Simulation summary

When neutral V_Zr (site 1 of 3) in orthorhombic Zr₅Ge₃ (Fmmm, No. 69) (32 atoms/cell) is calculated with r²SCAN, the density of states within about 0.4 eV of the Fermi level is 0.806 states/eV per atom.
We ran LDA on In substituting for Si in A15 Mo3Si (Pm-3n) (25% In) and found that its density of states within about 0.4 eV of the Fermi level is 0.487 states/eV per atom.
We ran LDA on D024 TiPt₃ and found that its density of states within about 0.4 eV of the Fermi level is 0.539 states/eV per atom.
When cubic CuInSn (F4̄3m, No. 216) is calculated with optPBE-vdW, the density of states within about 0.4 eV of the Fermi level is 0.384 states/eV per atom.